the gas-phase dissociative electron attachment e⁻ + SnClBr → SnBr⁻ + Cl by r2SCAN-D4//ωB97X-D3(BJ) (remark: not checked against measurements) → thermochemical threshold at 0 K 2.43 eV
free-standing (100) slab of tetragonal (P42/nmc) HfO2 with 8 cation layers, hkl in the 3.6 × 3.6 × 5.2 Å cell setting, 1×2 surface supercell, pristine surfaces by r2SCAN on r2SCAN+rVV10 geometries (remark: not checked against measurements; it may have no barrier to the lower form; only metastable) → surface energy γ (mean of both faces) 1.7 J/m^2, energy difference E − E_m (m: bulk monoclinic P21/c phase) 622.2 meV per cation, unsigned vacuum potential jump ΔV_vac between opposite faces 0.47 eV